{"formula": "Rb2CoNi2S4", "sg": "Fmmm, no. 69", "case": "neutral Co_{Ni}, 36-atom supercell, referenced to the pure elements", "xc": "MACE-MPA-0 (machine-learned potential)", "defect formation enthalpy ΔHf [eV]": 0.4}
{"formula": "InBi", "sg": "I4/m", "case": "(100) surface, 12.0 Å film", "xc": "r²SCAN", "work function [eV]": 4.0}
{"formula": "ordered AgAlS0.5Te1.5", "sg": "C2, no. 5", "xc": "rMS-RPBEl", "remark": "doubtful: it includes the strain energy of another functional's geometry", "enthalpy of formation [eV atom⁻¹]": -0.4}
{"formula": "(10-10) LaRhIn surface", "sg": "P-62m, no. 189", "case": "19.6 Å slab", "xc": "GGA-PBEsol", "work function [eV]": 2.9}
{"formula": "In3Bi3Se7S", "sg": "R3m, no. 160", "xc": "v2-sregTM", "D(E) averaged from about 0.4 eV below to about 0.4 eV above EF [states/eV per atom]": 0.252}
{"formula": "(010) VCoNi2Si5 surface", "sg": "Imm2, no. 44", "case": "3.8 Å slab", "xc": "SevenNet-l3i5 (machine-learned potential)", "surface energy γ [J/m^2]": 1.6}
{"formula": "Tl6SePo2", "sg": "C2/m, no. 12", "xc": "GGA-PBEsol", "average volume per atom [Å³ per atom]": 35}
{"formula": "Pt3In8Ga", "sg": "Pm-3m", "case": "(111) surface, 11.1 Å film", "xc": "rev-vdW-DF2", "remark": "doubtful", "D(E) averaged from about 0.2 eV below to about 0.2 eV above EF [states/eV per atom]": 0.419}
{"formula": "RuPdGa2", "sg": "P4/mmm", "case": "(110) surface, 8.6 Å film", "xc": "r²SCAN", "mean NN distance [angstrom]": 2.553, "vertical distance between the film's topmost and bottommost nuclei [angstrom]": 6.643, "minimum atomic pair distance r_min [angstrom]": 2.504}
{"formula": "LaIrSbO", "sg": "P4/nmm", "case": "(100) surface, 12.6 Å film", "xc": "vdW-DF-C09", "remark": "doubtful: it includes the strain energy of another functional's geometry", "surface energy γ [J/m^2]": 1.4}
{"formula": "Ba2La2CoTe2O12", "sg": "R-3, no. 148", "xc": "MACE-MPA-0 (machine-learned potential)", "average volume per atom [Å³ per atom]": 14}
{"formula": "Pt3In2", "sg": "P6_3/mmc, no. 194", "case": "Re_{Pt}, 1-in-24 replacement", "xc": "HSE", "D(E) averaged from about 0.4 eV below to about 0.4 eV above EF [states/eV per atom]": 0.223}
{"formula": "Pb2GeBr6", "sg": "P-31m, no. 162", "case": "neutral V_{Pb}, 27-atom host supercell", "xc": "rVV10", "calculated widest DOS gap near the Fermi level EF [eV]": 2.050, "calculated HOMO-LUMO energy gap ΔEHL [eV]": 0.000}
{"formula": "BeCd2HgTe4", "sg": "I-42m, no. 121", "xc": "MACE-MPA-0 (machine-learned potential)", "single-crystal elastic constant C44 [GPa]": 21.79, "highest Γ-point phonon frequency of the simulation cell [cm^-1]": 424.8, "ΔE_mix vs. I-42m BeCd3Te4 and I-42m BeHg3Te4 [meV/atom]": -0.193, "ν_VRH": 0.329, "isotropic aggregate VP [km/s]": 3.138, "polycrystalline transverse sound velocity [km/s]": 1.585}
{"formula": "BaSr3Zr4O12", "sg": "Pm", "case": "La substituting for Zr (site 1 of 2), 1 in 8", "xc": "optPBE-vdW", "remark": "doubtful: it includes the strain energy of another functional's geometry", "energy of substitution [eV]": 4.0}
{"formula": "ordered In1.5Ga1.5N2As", "sg": "Cm, no. 8", "case": "neutral In_{Ga} (next to 4 N), 36-atom supercell, referenced to the pure elements", "xc": "vdW-DF2", "remark": "doubtful: it includes the strain energy of another functional's geometry", "defect formation enthalpy ΔHf [eV]": 0.4}